Mg7HgGa16Te16Se16 (C2)
functional: HSEsol
V/N: 28.1 Å3/atom

(2 0 1̄) monoclinic Sr₂Rh₂Ga surface (C2/c, monoclinic)
functional: r²SCAN+rVV10
E_surf: 1.04 J/m²

Ag16Cu8RhP7Se32 (P1), (10-1) surface
functional: DFT-r2SCAN
E_surf: 0.25 J/m²

orthorhombic Ti₃GeO₈ (C222, orthorhombic), start: r²SCAN
functional: GW (G0W0@r²SCAN)
theoretical E_gap: 4.19 eV

Sr2PdSn6 (Cmce), (113) surface
functional: DFT-PBEsol
E_surf: 0.75 J/m²

Ga2TeSe2 (I41md)
functional: a fit to the RPA's screening (on r²SCAN's bands)
screening wave vector: 1.17 Å⁻¹

CaZn7Sn8As16 (I-4)
functional: HSEsol
ρ_calc: 5.39 g/cm^3
energy relative to competing phases: 43 meV atom⁻¹

triclinic Gd₇LuNi₈O₁₆ (P1̄, triclinic)
functional: DFT-HSE06
maximum local magnetic moment: 6.88 μ_B
magnetization: 0.21 T
energy of the lowest non-ferromagnetic order relative to the ferromagnetic state: -6 meV per magnetic atom

tetragonal Ag₄SnTe₅ (I4/m, tetragonal)
functional: r²SCAN+rVV10
ΔE_f: -0.08 eV/atom

Sr3GeO5 (I4cm)
functional: G0W0 with the Bethe-Salpeter equation (from r²SCAN)
theoretical G0W0+BSE optical gap: 5.02 eV
lowest direct exciton energy (G0W0+BSE): 5.03 eV
theoretical excitonic binding energy entering the optical bandgap: 0.37 eV

(112̄1) hexagonal Ga(IO₃)₃ surface (P6₃, hexagonal)
functional: DFT-r2SCAN
E_surf: 0.59 J/m²

triclinic Li₆Mn₂O₇ (P1̄, triclinic)
functional: DFT-r2SCAN
rigidity modulus: 81 GPa
modulus of elasticity in tension: 197 GPa